Calculations on Al on Hf's site next to Nb on Hf's site in monoclinic HfO2 [P21/c] (charge +1, spin 1/2, about C1 symmetry, nucleus: O with 3 Hf at 2.03 to 2.16 Å, 2.76 Å from the atom with the most spin) with r²SCAN on HSE06 geometries (remark: a lower, rearranged state exists) yield a ¹⁷O quadrupolar coupling constant C<sub>Q</sub> of 1.19 MHz and a ∫(ρ↑ − ρ↓) dV over the atom's Voronoi cell of 0.055 electrons.

Calculations on Ga on Al's site next to Mg on Al's site in θ-Al2O3 [C2/m] (charge 0, spin 1/2, on the Al site with 4 O at a mean 1.77 Å and the Al site with 6 O at a mean 1.93 Å, about C1 symmetry, nucleus: O with 2 Al at 1.82 to 1.97 Å and 1 Mg at 2.13 Å, with the most spin) with r²SCAN on HSE06 geometries (remark: HSE06, which gave the structure, may spread the hole too far) yield a ¹⁷O quadrupolar coupling constant C<sub>Q</sub> of -9.30 MHz and a ∫(ρ↑ − ρ↓) dV over the atom's Voronoi cell of 0.583 electrons.

With r²SCAN on HSE06 geometries, we obtain for the La<sub>Hf</sub>–Si<sub>Hf</sub> center in HfSiO<sub>4</sub> [I4<sub>1</sub>/amd, tetragonal] (charge -2, spin 1/2, about C1 symmetry, nucleus: O with 1 Si at 1.63 Å and 1 Hf at 2.09 Å, 2.2 Å from the atom with the most spin) (remark: the sign means little, as η is near 1) a ¹⁷O quadrupolar coupling constant C<sub>Q</sub> of 2.99 MHz.

Calculations on Mg on Hf's site next to W on Hf's site in HfZrO4 [Pc] (polar orthorhombic phase, Hf and Zr in alternate (001) planes, charge -1, spin 1/2, about C1 symmetry, nucleus: O with 1 W at 2.06 Å, 2 Zr at 2.17 to 2.30 Å and 1 Hf at 2.29 Å, 2.06 Å from the atom with the most spin) with r²SCAN on HSE06 geometries yield a ¹⁷O quadrupolar coupling constant C<sub>Q</sub> of -1.99 MHz and a ∫(ρ↑ − ρ↓) dV over the atom's Voronoi cell of 0.039 electrons.

With r²SCAN on HSE06 geometries, we obtain for Ge on Si's site next to Sn on Si's site in alpha-quartz SiO2 [P3221] (charge -1, spin 1/2, about C1 symmetry, nucleus: O with 1 Si at 1.58 Å and 1 Sn at 1.98 Å, 1.98 Å from the atom with the most spin) (remark: a lower, rearranged state exists) a ¹⁷O quadrupolar coupling constant C<sub>Q</sub> of -4.83 MHz and a ∫(ρ↑ − ρ↓) dV over the atom's Voronoi cell of 0.021 electrons.

Calculations on the Li<sub>Mg</sub>–V<sub>Mg</sub> center in rock-salt MgO (charge -1, spin 1, about C2v symmetry, nucleus: O with 5 Mg at 1.99 to 2.06 Å, 3.04 Å from the atom with the most spin, mean of 2 alike) with r²SCAN on HSE06 geometries yield a ¹⁷O quadrupolar coupling constant C<sub>Q</sub> of 1.06 MHz and a ∫(ρ↑ − ρ↓) dV over the atom's Voronoi cell of 0.033 electrons.

Calculations on the Ge<sub>Zr</sub>–Hf<sub>Zr</sub> center in monoclinic ZrO<sub>2</sub> (charge +1, spin 1/2, about C1 symmetry, nucleus: O with 1 Ge at 1.89 Å and 2 Zr at 2.14 to 2.28 Å, 2.63 Å from the atom with the most spin) with r²SCAN on HSE06 geometries yield a ¹⁷O quadrupolar coupling constant C<sub>Q</sub> of -5.03 MHz and a ∫(ρ↑ − ρ↓) dV over the atom's Voronoi cell of 0.044 electrons.

Calculations on Be on Ga's site next to Be on Ga's site in beta-Ga2O3 [C2/m] (charge -1, spin 1/2, on the Ga site with 4 O at a mean 1.84 Å and the Ga site with 4 O at a mean 1.84 Å, about Cs symmetry, nucleus: O with 1 Be at 1.64 Å and 2 Ga at 1.90 to 1.93 Å, 2.7 Å from the atom with the most spin, mean of 2 alike) with r²SCAN on HSE06 geometries yield a ¹⁷O quadrupolar coupling constant C<sub>Q</sub> of 4.55 MHz and a ∫(ρ↑ − ρ↓) dV over the atom's Voronoi cell of 0.029 electrons.

Calculations on the point defect Pt<sub>Ti</sub> in rutile TiO<sub>2</sub> [P4<sub>2</sub>/mnm, tetragonal] (charge +1, spin 1/2, about C1 symmetry, nucleus: O with 2 Ti at 1.94 to 2.02 Å and 1 Pt at 1.97 Å, 2.76 Å from the atom with the most spin) with r²SCAN on HSE06 geometries yield a ¹⁷O quadrupolar coupling constant C<sub>Q</sub> of -6.58 MHz and a ∫(ρ↑ − ρ↓) dV over the atom's Voronoi cell of 0.032 electrons.